| compound | functional | remark | density [g/cm³] | Young's modulus [GPa] | mean coordination of the cations | mean bond length [Å] | formation energy [eV/atom] |
|---|---|---|---|---|---|---|---|
| amorphous Si31Zr24Al23Ba22 oxide | r2SCAN+rVV10 | a learned potential made the glass | 4.027 | 76.5 | 5.39 | 2.181 | -3.30 |